First-principles data

Formula	Case	Method	Remark	EA [eV]
ordered ZrSSe0.5Te0.5	free-standing 2D crystal	DFT-r2SCAN	-	5.44
ordered MoS1.5Se0.5	free-standing 2D crystal	HSE06@PBE	doubtful	3.40
ZrSnS4	free-standing 2D crystal, under an in-plane biaxial strain of -0.5%	HSE06@PBE	-	5.97
BiSbTe3	sheet, +0.75% uniaxial strain in its plane, at right angles to a shortest lattice vector	PBE+D4	-	4.29
ordered InTe0.5Se0.25S0.25	free-standing 2D crystal, uniaxial ε = +1.5% along the shortest lattice translation	DFT-PBE	doubtful	4.35
Sn2GeMgO4	free-standing 2D crystal, uniaxial ε = +0.8% along the shortest lattice translation	DFT-PBEsol	doubtful	2.12
ScSnSbSe4	free-standing 2D crystal	DFT (LDA)	doubtful	4.07
molybdenum diselenide	free-standing 2D crystal	DFT-PBE	-	3.71
tungsten ditelluride	free-standing 2D crystal	DFT-PBE	-	3.54
zirconium disulfide	free-standing 2D crystal, uniaxial ε = +0.75% along the shortest lattice translation	DFT-r2SCAN	-	5.22
BiSb3Se6	sheet	MS2	-	4.86
SbGaSe2Te	free-standing 2D crystal, under an in-plane biaxial strain of +1%	DFT-PBEsol	doubtful	4.41
molybdenum disulfide	free-standing 2D crystal, in-plane uniaxial ε = +1.6%, ⊥ shortest lattice translation, other dimensions kept constant	DFT-HSE06	-	4.34
tin disulfide	free-standing 2D crystal	r2SCAN+D3(BJ)	-	5.14
BiSbSe3	free-standing 2D crystal, under an in-plane biaxial strain of +2.4%	DFT (LDA)	doubtful	5.59
Bi3SbSe6	free-standing 2D crystal	rSCAN	doubtful	5.01
Zr2S3Se	sheet, -0.8% biaxial strain in its plane	DFT-HSE06	-	5.52
Hf2SnS3Se3	sheet, +1.5% biaxial strain in its plane	DFT-PBE	-	5.57
As2S3	sheet	RPBE+D3	-	4.51
gallium(II) sulfide	free-standing 2D crystal	DFT-PBEsol	-	3.99
GeSb2Se2Te2	sheet	rev-vdW-DF2	-	4.82
MoSTe	sheet	DFT-HSE06	doubtful	3.25
SnSSe	free-standing 2D crystal, uniaxial strain of -0.75% in the sheet plane, transverse to the shortest primitive vector	DFT-r2SCAN	doubtful	5.46
GeYSbTe4	free-standing 2D crystal	DFT (LDA)	doubtful	5.27
Hf2PtS5Se	sheet, +1% uniaxial strain in its plane, at right angles to a shortest lattice vector	DFT-PBE	doubtful	4.84
CdMnCl4	free-standing 2D crystal, uniaxial strain of -1% in the sheet plane, transverse to the shortest primitive vector	DFT-PBE	-	4.20
ordered Sn0.5Si0.5SSe	free-standing 2D crystal, under an in-plane biaxial strain of -1.2%	PBEsol+SOC	doubtful	5.44
ordered GeS0.5Se0.5	free-standing 2D crystal, under an in-plane biaxial strain of +2.4%	DFT-PBE	-	3.47
aluminum monoselenide	free-standing 2D crystal, +1.5% uniaxial strain along the shortest lattice vector, other dimensions fixed	DFT-PBEsol	-	3.61
ordered Mg0.5Cd0.5Cl2	free-standing 2D crystal	DFT-PBE	-	3.83
GST124	free-standing 2D crystal	revPBE	doubtful	4.79
ordered W0.5Mo0.5Te2	free-standing 2D crystal, uniaxial ε = +1.5% along the shortest lattice translation	HSE03	-	3.73